Calculated properties

## Cd2HgS2Se (space group Imm2, #44)
HSE06 results
computed Eg: 1.15 eV